Computed values

formula	symmetry	functional	result
tetragonal LaCuAlGe$_{2}$	I-4m2	DFT (r2SCAN)	interband contribution to ε$_{2}$ at 0.5 eV 44; interband contribution to ε$_{2}$ at 0.75 eV 36; interband contribution to ε$_{2}$ at 1 eV 27; interband contribution to ε$_{2}$ at 1.25 eV 21; interband contribution to ε$_{2}$ at 1.5 eV 24; interband contribution to ε$_{2}$ at 2 eV 24
trigonal SrMgAl$_{2}$Ge$_{2}$	P-3m1	DFT (r2SCAN)	elastic stiffness C11 91.2 GPa; elastic stiffness C12 65.1 GPa; elastic stiffness C13 15.4 GPa; elastic stiffness C33 88.0 GPa; elastic stiffness C44 38.9 GPa; elastic stiffness C14 14.5 GPa
rhombohedral BaSrBiSbO$_{6}$	R3	DFT (r2SCAN)	ρ 7.08 g/cc
monoclinic La$_{4}$CoAu$_{2}$	C2/m	DFT (r2SCAN)	Fermi-level DOS including spin-orbit effects 0.89 per eV per atom
orthorhombic TiRh$_{2}$Pt$_{5}$	Pbam	DFT (r2SCAN)	formation energy per atom -0.47 eV per atom
La2Cu4GaAl	P-3m1	DFT (r2SCAN)	avg. Bader charge (La) 1.40 e; avg. Bader charge (Cu) -0.87 e; avg. Bader charge (Ga) -0.35 e; avg. Bader charge (Al) 1.04 e
rhombohedral CaNiCuZn	R3m	DFT (r2SCAN)	L* value 82; CIELAB a* 1; CIE 1976 b* coordinate 6; C*$_{ab}$ 6
tetragonal La$_{5}$Ge$_{2}$As	I4/mcm	DFT (r2SCAN)	modulus of the arsenic nuclear quadrupole coupling e²Qq/h 3.83 MHz; highest nuclear quadrupole resonance frequency of arsenic 1.91 MHz
monoclinic BaSr$_{4}$Ir	C2/m	DFT (r2SCAN)	μ$_{0M}$ 0.027 T; P(E$_{F}$) -4 %
monoclinic Sr$_{4}$PtAg	C2/c	DFT (r2SCAN)	Fermi-level DOS including spin-orbit effects 0.61 per eV per atom
tetragonal Cs$_{4}$Hg$_{3}$Br$_{10}$	I4/mmm	r2SCAN+rVV10	formation energy per atom -1.28 eV per atom
orthorhombic MgPd$_{2}$As	Pnma	DFT (r2SCAN)	L* value 73; CIELAB a* 0.00; CIE 1976 b* coordinate -2; C*$_{ab}$ 2
tetragonal Ba$_{3}$Y$_{2}$O$_{5}$Br$_{2}$	I4/mmm	r2SCAN shifted to the HSE06 gap	RI at 589 nm (polarization ⊥ c) 1.93; refractive index n in the crystallographic c direction at λ = 589 nm 1.94
LiLa2HO3	Immm	DFT (r2SCAN)	elastic stiffness C11 262 GPa; elastic stiffness C12 49.0 GPa; elastic stiffness C13 90.0 GPa; elastic stiffness C22 237 GPa; elastic stiffness C23 84.5 GPa; elastic stiffness C33 256 GPa
monoclinic EuNiF$_{5}$	C2/c	r2SCAN+U	V$_{zz}$(Ni) -2.72 ×10²¹ V/m²; η of the EFG at Ni 0.59; modulus of the nickel nuclear quadrupole coupling e²Qq/h 10.6 MHz; highest nuclear quadrupole resonance frequency of nickel 5.62 MHz
orthorhombic SrPd$_{2}$Ga$_{4}$	Pnma	DFT (r2SCAN)	cell volume per atom 19.1 Å³/atom